Calculated properties

1. ordered Hf0.25Ti0.75N in Cmmm, biaxially strained by +2% in the (001) plane: LDA (VWN) calculated E_g 0.00 eV
2. PbGeTi2O6 in I4mm: HSE03 calculated E_g 2.76 eV
3. L12-ordered Au3Cu, +1.5% (001) biaxial strain, out-of-plane dimension fixed: EAM (force field) lowest q = 0 optical phonon frequency ν_opt (minus sign if imaginary) 75.24 1/cm
4. TiWO5 in Pmn2_1, biaxially strained by -0.8% in the (001) plane: PET-OMat-S (machine-learned potential) atomic volume 13.4 Å³ per atom
5. AuCuO in Cmme: MACE-MPA-0 (machine-learned potential) (remark: doubtful: it relaxed to a cell whose proportions differ from the given one's by over 8%) highest zone-center phonon frequency of the computed cell 545.2 1/cm
6. AgAuCuIn in P3m1: PET-MAD-S 1.6 (machine-learned potential) formation enthalpy 0.09 eV per atom
7. CeFeIrP2 in I-4m2: DFT-r2SCAN (remark: doubtful) density of electronic states g(E) within roughly 0.2 eV on either side of the Fermi level 1.096 states/eV per atom
8. ordered Cs0.5Rb0.5SrCl3 in Amm2, biaxially strained by -1% in the (001) plane: DFT-r2SCAN strain energy per atom 0.669 meV atom⁻¹, average of the two in-plane principal stresses (tension taken as positive) -0.276 GPa
9. EuZnGe in Immm: LDA (VWN) density of electronic states g(E) within roughly 0.2 eV on either side of the Fermi level 1.283 states/eV per atom, spin polarization near E_F 85.65 %, largest local magnetic moment (spin contribution) 6.671 μ_B
10. InB5N6 in P-62m, at 4 GPa: r²SCAN+D3(BJ) atomic volume 9.5 Å³ per atom
11. alpha-BeCl2: r²SCAN+D3(BJ) Voigt–Reuss–Hill shear modulus 8.35 GPa, Young's modulus (Voigt–Reuss–Hill average) 20.84 GPa, VRH Poisson's ratio 0.247
12. LaYAl2O6 in I-42m: SevenNet-l3i5 (machine-learned potential) formation enthalpy -3.28 eV per atom